{"formula": "rhombohedral Cd4 Se3 Te1", "sg": "R3m, #160", "xc": "r2SCAN + spin-orbit coupling", "spin-splitting energy ΔE (VB) [meV]": 0.00, "magnitude of the conduction-band spin splitting [meV]": 0.00, "spin-splitting coefficient αCB [eV Å]": 0.13}
{"formula": "triclinic Ag1 Br6 Li2 Mn1", "sg": "P1, #1", "xc": "r2SCAN+U+rVV10", "mean Bader atomic volume of lithium [Å3]": 3.8, "mean Bader atomic volume of silver [Å3]": 18.1, "mean Bader atomic volume of manganese [Å3]": 11.6, "mean Bader atomic volume of bromine [Å3]": 34.1}
{"formula": "Rb2TlAgCl6", "sg": "P21/c", "xc": "r2SCAN+rVV10", "E_hull [meV/atom]": 0.0, "energy of cohesion [eV/atom]": 3.01, "ρ [g/cc]": 4.15, "ΔHf (incl. SOC) [eV/atom]": -1.492}
{"formula": "monoclinic Ba2 O5 Te1", "sg": "C2/c, #15", "xc": "DFT (r2SCAN)", "remark": "elastically unstable", "C11 [GPa]": 148, "C12 [GPa]": 72.8, "C13 [GPa]": 66.9, "C22 [GPa]": 134, "C23 [GPa]": 46.1, "C33 [GPa]": 181}